Computed values

With r2SCAN, we obtain for ordered Si0.5Ge0.25Sn0.25 [Cm, No. 8] (-1% [010] uniaxial strain) a strain energy per atom of 0.912 meV/atom and a uniaxial stress σ (positive in tension) of -1.194 GPa. With CHGNet 0.3.0 (machine-learned potential), we obtain for Cs1 Nd1 S2 [P6_3/mmc, No. 194] (+3% biaxial (0001) strain at constant perpendicular cell length) a strain energy per atom of 12.16 meV/atom and an average of the two in-plane principal stresses (tension taken as positive) of 1.980 GPa. Calculations on Na2 O4 Pd3 [Immm, No. 71] (-1% [001] uniaxial strain) with BLYP yield a strain energy per atom of 0.397 meV/atom and a uniaxial stress σ (positive in tension) of -0.976 GPa. Calculations on Ba2 O5 Rb1 Ta1 [Immm, No. 71] ((010) biaxial strain, ε = +0.8%) with SevenNet-l3i5+D3(BJ) (machine-learned potential) yield a strain energy per atom of 1.361 meV/atom and an average of the two in-plane principal stresses (tension taken as positive) of 1.494 GPa. Calculations on Al1 As3 Ga4 Sb2 [R3m, No. 160] ((10-10) biaxial strain, ε = +1.2%) with PBEsol yield a strain energy per atom of 2.321 meV/atom and an average of the two in-plane principal stresses (tension taken as positive) of 1.342 GPa. With r2SCAN, we obtain for Al1 O3 Pb1 [P-31m, No. 162] (+1% [11-20] uniaxial strain, lateral dimensions fixed) a strain energy per atom of 0.950 meV/atom and a uniaxial stress σ (positive in tension) of 2.028 GPa. Calculations on Cd2 In1 K1 Se4 [I-42m, No. 121] ((001) biaxial strain, ε = +2%) with MS0 (remark: doubtful: it relaxed to a cell whose proportions differ from the given one's by over 8%) yield a strain energy per atom of 1.545 meV/atom and an average of the two in-plane principal stresses (tension taken as positive) of 0.322 GPa. With r2SCAN, we obtain for W2ZnO4 [Fd-3m] (-2.25% biaxial strain in the (111) plane, other dimensions held) (remark: doubtful: two programs disagree under PBEsol) a strain energy per atom of 18.40 meV/atom. Calculations on Cd1 Pb2 Sn1 Te4 [R3m, No. 160] (+2% [0001] uniaxial strain, lateral dimensions fixed) with PBEsol yield a strain energy per atom of 2.484 meV/atom and a uniaxial stress σ (positive in tension) of 1.266 GPa. Calculations on Hg1 S3 Te1 Zn3 [R3m, No. 160] (+0.8% [1-100] uniaxial strain) with r²SCANh+SOC yield a strain energy per atom of 0.249 meV/atom and a uniaxial stress σ (positive in tension) of 0.546 GPa. Calculations on In1 Sb1 Se1 Te2 [C2/m, No. 12] (+2% [010] uniaxial strain) with rVV10 yield a strain energy per atom of 1.799 meV/atom and a uniaxial stress σ (positive in tension) of 0.899 GPa. Calculations on Na2LaScSeS3 [Pm] (+2% biaxial strain in the (010) plane) with optB86b-vdW yield a strain energy per atom of 4.843 meV/atom and an average of the two in-plane principal stresses (tension taken as positive) of 1.747 GPa.